Simulation summary

formula & space group & case & functional & remark & surface energy per unit area [J/m^2] \\
\hline
ordered Hf$_{0.5}$Zr$_{0.5}$O$_{2}$(100) & P2$_{1}$, monoclinic & 10.1 Å thick film & PET-OMAD-S (machine-learned potential) & - & 1.85 \\
ordered InP$_{0.8}$As$_{0.2}$(100) & I$\bar{4}$m2, tetragonal & 8.5 Å thick film & PBE & - & 0.54 \\
TiTaSi$_{4}$(110) & C2/m, monoclinic & 3.4 Å thick film & WC & doubtful: it includes the strain energy of another functional's geometry & 2.26 \\
L11 NiCu(11$\bar{2}$0) & - & 6.2 Å thick film & PBEsol & - & 2.38 \\